Calculated properties

We ran PBEsol on MoRu2Al (Fm-3m) (at 9 GPa) and found that its calculated band gap is 0.00 eV.